Calculated properties

Gd3Ni8Al [P63/mmc] by r²SCAN → magnetisation 1.38 T, spin polarisation at Fermi level 47 %
Mg6NiCu5 [Immm] by r²SCAN → unscreened plasma energy of free electrons 7.24 eV, least unscreened plasma energy over polarisations 7.04 eV, plasmonic quality −ε1/ε2 at 633 nm 0.74, sunlight absorbed by an opaque piece 20 %, daylight through a 10 nm film 21 %, mean interband ε2 from 800 to 2500 nm 22
Au₁₀Zn₂Bi [No. 69] by r²SCAN → reflectance (450 nm) 56 %, reflectance (550 nm) 59 %, reflectance (633 nm) 63 %, reflectance (650 nm) 65 %
colquiriite-type LiSrGaF₆ by HSE → calculated least direct gap 9.00 eV, calculated band gap with spin-orbit coupling 8.95 eV
CaFeO3 [Imma] by r2SCAN+U → net moment 0.8 μB/atom
Mg₂Ni₃Al₉ [No. 15] by r²SCAN → energy of formation -0.3 eV/atom
Mg₃₀NiMnO₃₂ [No. 123] by HSE → sizes of the largest moments within atomic spheres (Mn) 4.18 μB, sizes of the largest moments within atomic spheres (Ni) 1.68 μB
Y₃Au₂Ge₄ [No. 12] by r²SCAN → volume 21 Å³/atom
Rb₂TcCl₄F₂ [No. 12] by r2SCAN+rVV10 shifted to the HSE06 gap → onset of direct absorption at 1 per μm 3.34 eV, calculated onset above band gap 0.11 eV, onset of direct absorption at 10 per μm 3.69 eV, direct absorption at 589 nm 0.00 per μm, efficiency of an ideal solar cell 0.5 μm thick by direct absorption 1.3 %
EuSbO4 [P21/c] by r²SCAN → mean Bader basin volume (Eu) 14.9 Å³, mean Bader basin volume (Sb) 9.1 Å³, mean Bader basin volume (O) 13.3 Å³
LaMgSi₃ [No. 63] by r²SCAN → resistivity times mean free path along worst axis 26.5 ×10⁻¹⁶ Ω m²
Rb₂KU₂O₇ [No. 63] by r2SCAN+U shifted to the HSE06 gap → onset of direct absorption at 1 per μm 4.32 eV, calculated onset above band gap 1.51 eV, onset of direct absorption at 10 per μm 4.67 eV, direct absorption at 589 nm 0.00 per μm, efficiency of an ideal solar cell 0.5 μm thick by direct absorption 0.3 %
CrNi₅Cu₂ [No. 139] by r²SCAN → log moment slope with log volume 1.35, hydrostatic bulk modulus 193 GPa
ZrTiSbAs [No. 186] by r²SCAN → shear modulus 65.9 GPa, Young's modulus 165 GPa, Poisson ratio 0.25, density 6.72 g/cm³, hydrostatic bulk modulus 112 GPa, universal anisotropy index 0.87
Zn2FeAl3O8 [R-3m] by r2SCAN+U → bulk modulus 204 GPa
Sc₆MgCu₅ [No. 65] by r²SCAN → nearest neighbours (Sc–Cu) 2.77 Å, nearest neighbours (Sc–Mg) 2.91 Å
YCoIn₄Ga [No. 123] by r²SCAN (remark: metallic, and in good metals electrons carry most of the heat) → bulk over shear modulus 1.80, longitudinal sound speed 4.23 km/s, transverse sound speed 2.39 km/s, mean sound speed 2.66 km/s, Debye temperature 287 K, minimum lattice thermal conductivity 0.66 W/(m K)
Pd₂MnGa [No. 139] by r²SCAN → electrons per atom (filled shells, Ga 4p) 2.5, band centre from the Fermi level (filled shells, Ga 4p) -3.74 eV
RhPt₈Ga₆ [No. 148] by r²SCAN → states at the Fermi level 0.37 per eV per atom
C₁₉H₁₅FeNO₃ [No. 2] by r2SCAN+rVV10 shifted to the HSE06 gap → calculated onset above band gap 0.09 eV, onset of direct absorption at 10 per μm 3.32 eV, direct absorption at 589 nm 0.00 per μm, efficiency of an ideal solar cell 0.5 μm thick by direct absorption 6.1 %
YMg₃Rh₄ [No. 123] by r²SCAN → reflectance (450 nm) 51 %, reflectance (550 nm) 55 %, reflectance (633 nm) 54 %, reflectance (650 nm) 55 %
KNaFeO3 [C2/c] by r2SCAN+U → electrons per atom (filled shells, K 3p) 6.0, band centre from the valence band top (filled shells, K 3p) -12.02 eV, electrons per atom (filled shells, Fe 3d) 5.7, band centre from the valence band top (filled shells, Fe 3d) -5.01 eV, electrons per atom (filled shells, O 2p) 5.1, band centre from the valence band top (filled shells, O 2p) -2.15 eV
K₄PbNp₃O₁₂ [No. 229] by r²SCAN → volume 16 Å³/atom
Au2I6Br [P-1] by r2SCAN+rVV10 → nearest neighbours (Au–I) 2.65 Å, nearest neighbours (I–Br) 2.75 Å